HfTi2S6 [P-31m], biaxially strained by -1% in the (0001) plane
functional: vdW-DF-cx
remark: without LO-TO splitting
maximum zone-center phonon frequency (no LO-TO splitting): 357 cm-1